According to RPBE, Ag diffusion along the Σ7 (321)[-111] symmetric tilt grain boundary in fcc Au (remark: the same calculation in r2SCAN missed its lab check; may depend on the cell's width) has a minimum activation energy over directions, referenced to bulk diffusion of -0.19 eV and an activation energy of the triple product sδD_gb minus that of bulk diffusion (easiest direction) of -0.20 eV.
According to DFT-PBEsol, Cu diffusion along the Σ3 (112)[1-10] symmetric tilt grain boundary in fcc Al (remark: the same calculation in r2SCAN missed its lab check; may depend on the cell's width) has a minimum activation energy over directions, referenced to bulk diffusion of -0.67 eV and an activation energy of the triple product sδD_gb minus that of bulk diffusion (easiest direction) of -0.91 eV.